DFT results

compound & symmetry & case & theory & remark & result & lab value \\
\hline
hexagonal Li3Sb & P63/mmc & - & WC & - & theoretical widest gap near the Fermi level 0.454 eV; theoretical gap between filled and empty levels 0.454 eV & band gap = 1.0 eV (hexagonal, n-type) \\
TiTaNbC3 & I4mm & (110) surface, 4.4 Å film & PBE & - & surface energy 1.72 J/m² & - \\
α-cristobalite SiO2 & - & point defect Ga_Si, 1 in every 8 substituted & LDA & doubtful: it includes the strain energy of another functional's geometry & substitution energy 6.04 eV & - \\
anti-CdI2-type Ti2O & P-3m1, No. 164 & (10-10) surface plane, film thickness 15.5 Å & r²SCAN & - & work function 3.80 eV & - \\
Heusler TiRu2Al & Fm-3m, No. 225 & - & LDA & doubtful: it includes the strain energy of another functional's geometry & formation energy -0.73 eV per atom & - \\
orthorhombic Ta5NbC2N4 & Imm2, No. 44 & - & PET-OMat-S (machine-learned potential) & - & transverse speed of sound in a polycrystal 3.666 km/s; elastic Debye temperature 533.2 K & - \\
cubic Cs2ZrI6 & - & - & PBEsol & - & formation energy -1.49 eV per atom & - \\
AlS & - & 2D slab & r²SCAN & - & ionization potential 6.31 eV & - \\
orthorhombic SiSn & Imm2, No. 44 & (100) surface plane, 8.4-Å-thick slab passivated with hydrogen & PET-OMat-S (machine-learned potential) & - & surface energy relative to the bulk and H2 molecules 0.124 J/m² & - \\
cubic InTe & Fm-3m, No. 225 & (001) surface plane, film thickness 6.3 Å & rVV10 & - & density of states within about 0.2 eV of the Fermi level 0.403 states/eV per atom & - \\
HfSnS4 & Imma & - & PET-OMAD-S (machine-learned potential) & without LO-TO splitting & highest zone-center phonon frequency 328 cm⁻¹ & - \\
hexagonal NbS2 & P63/mmc, No. 194 & 2D slab, layer count 5 & LDA & - & density of states within about 0.2 eV of the Fermi level 0.849 states/eV per atom & - \\